Computed values

Compound & System & Theory & Remark & Result \\
\hline
surface reaction Rh(hfac)(CO)$_2$* -> Rh(CF$_3$C(O)CC(CF$_3$)O)(CO)$_2$* + H* over the (111) facet of Rh precovered with 15.9 Zn per nm² & 1.57 nm² cell, hfac: hexafluoroacetylacetonate & harmonic transition-state theory on RPBE//rev-vdW-DF2 & the barrier may be too high, as the path starts above the reactants' lowest state; may be too fast, as any rise to the separated fragments isn't counted & log10 of the reaction probability per incident gas molecule at 300 °C -38.5 \\
reaction Ru(PhEt)(chd)* → Ru(PhEt)* + chd* on Ru(10-15) precovered with 1.2 PhEt per nm² & 1.69 nm² cell, PhEt: ethylbenzene, chd: 1,3-cyclohexadiene & harmonic transition-state theory on optB88-vdW//rev-vdW-DF2 & the same calculation in rev-vdW-DF2 missed its lab check on clean surfaces' barriers; close to its periodic image, so may depend on the cell's size; may be too fast, as any rise to the separated fragments isn't counted & log10 of the unblocked reaction probability per gas-surface encounter at 300 °C (no blocking by the layer) 0.0 \\
chd* → cyclo[CH$_2$CHCHCHCHCH]* + H* on Mo(110) with 8.0 Cl nm⁻² preadsorbed & 1.12 nm² cell, chd: 1,3-cyclohexadiene & harmonic transition-state theory on RPBE//rev-vdW-DF2 & the barrier may be too low, as DFT didn't follow the whole path; may be too fast, as any rise to the separated fragments isn't counted & log10 of the unblocked reaction probability per gas-surface encounter at 300 °C (no blocking by the layer) -20.9 \\
CH$_3$CH(CH$_3$)OH* → CH$_3$C(CH$_3$)OH* + H* on Ir(111) precovered with 7.8 CO/nm² & 1.03 nm² cell & harmonic transition-state theory on rev-vdW-DF2 & this method missed its lab check on clean surfaces' barriers; the barrier may be too high, as the path starts above the reactants' lowest state; the layer rearranges into a higher form than its reference, and a lower one may exist; the barrier may be too low, as DFT didn't follow the whole path; any barrier to entering the layer is left out; may be too fast, as any rise to the separated fragments isn't counted & log10 of the unblocked reaction probability per gas-surface encounter at 300 °C (no blocking by the layer) -5.4 \\